Simulation summary

Within RPBE-D3//r2SCAN+rVV10, clean monoclinic HfO2(-111) substrate after CH3F adsorption (not dissociated, surface concentration 0.76E14 cm-2) (remark: not checked against measurements) is found to have an adsorption energy, defined as E(adsorbate/surface) − E(surface) − E(free adsorbate) of -0.51 eV.
CH3/Al3Ta(110) (Al-terminated, Al precoverage 17.2 nm⁻²) (simulation cell of 1.4 nm² in the surface plane) was studied in RPBE//rev-vdW-DF2 (remark: the same calculation in rev-vdW-DF2 missed its lab check on clean surfaces; the surface itself rearranges), where its energy of adsorption (negative = exothermic) equals -1.52 eV and its change in E_ads with respect to the pristine surface (positive = less strongly bound) equals 0.28 eV.
Within r2SCAN+rVV10, Hf(NMe2)4 adsorbed on GaAs(100)-(2×2), ending in As dimers with one H each (not dissociated, surface concentration 0.78E14 cm-2) (remark: not checked against measurements) is found to have an adsorption energy, defined as E(adsorbate/surface) − E(surface) − E(free adsorbate) of -0.90 eV.
Within RPBE//rev-vdW-DF2, Mo((CH3)3CN)2(N(CH3)2)2 adsorbed on Si-terminated tetragonal MoSi2(112) precovered with 19.4 Mo per nm² (simulation cell of 1.65 nm² in the surface plane) (remark: the same calculation in rev-vdW-DF2 missed its lab check on clean surfaces; an adsorbed state may be short-lived) is found to have an energy of adsorption (negative = exothermic) of -1.79 eV and a change in E_ads with respect to the pristine surface (positive = less strongly bound) of -1.73 eV.
SiMe3F adsorbed on bare monoclinic ZrO2(-111) (not dissociated, surface concentration 0.75E14 cm-2) was studied in RPBE-D3//r2SCAN+rVV10 (remark: not checked against measurements; at best metastable, as a reacted form is lower in r2SCAN+rVV10), where its adsorption energy, defined as E(adsorbate/surface) − E(surface) − E(free adsorbate) equals -0.80 eV.
Within rev-vdW-DF2, atomic Cl on Al–Rh-terminated RhAl(110) in the presence of 7.9 adsorbed CH per nm² (simulation cell of 1.01 nm² in the surface plane) (remark: this method missed its lab check on clean surfaces; the surface itself rearranges; the search may have missed a lower arrangement of the layer) is found to have an energy of adsorption (negative = exothermic) of -3.61 eV and a change in E_ads with respect to the pristine surface (positive = less strongly bound) of -0.07 eV.
Within HSE06-D3//r2SCAN+rVV10, OH on fluorinated anatase TiO2(001) with on-top F at 4.7 nm⁻² (not dissociated, surface concentration 0.78E14 cm-2) (remark: not checked against measurements; the real surface's reconstruction is left out) is found to have an adsorption energy, defined as E(adsorbate/surface) − E(surface) − E(free adsorbate) of -0.69 eV.
AsH3 adsorbed on bare bixbyite In2O3(111) (coverage 0.56 per nm², intact) was studied in r2SCAN+rVV10 (remark: not checked against measurements; at best metastable, as a reacted form is lower in r2SCAN+rVV10), where its adsorption energy, defined as E(adsorbate/surface) − E(surface) − E(free adsorbate) equals -0.61 eV.